| compound | space group | method | result |
|---|---|---|---|
| GeLa$_4$S$_2$Sb | P2/m | r²SCAN+rVV10 | optical dielectric constant (real part, 633 nm) 5.6; imaginary part of the relative permittivity at 633 nm 6.5 |
| AlMg$_4$Sn | P4/mmm | DFT-r2SCAN | unscreened plasma frequency 4.41 eV; r.m.s. Fermi speed 7.52 ×10⁵ m/s; ρλ 20.3 ×10⁻¹⁶ Ω m²; lowest free-carrier plasma energy 4.10 eV; maximum plasma energy ħω_p 4.56 eV; product of bulk resistivity and mean free path (ρ$_{0λ}$) along the optimal axis 19.4 ×10⁻¹⁶ Ω m² |